Computed values

Q: What does LAK on r2SCAN geometries give for an O vacancy (charge +1) in a-InGaZnO₄ (low density, 5.24 g/cc) (remark: not checked against measurements; a learned potential made the glass; such forms are almost never the stable ones; some sites may ionize in a larger cell; some sites aren't minima in HSE06)?
A: The standard deviation σ of the entire electron paramagnetic resonance spectrum due to indium, gallium and hydrogen hyperfine splittings, mean of 34 sites is 180.8 mT, the rms width of the whole ESR spectrum from In, Ga and H hyperfine splittings (smallest of 34 sites) is 32.3 mT, the maximum standard deviation of the full EPR spectrum due to In, Ga and H hyperfine coupling among 34 sites is 586.4 mT and the 1σ spread over 34 sites in the rms width of the full EPR spectrum due to In, Ga and H hyperfine splittings is 157.6 mT.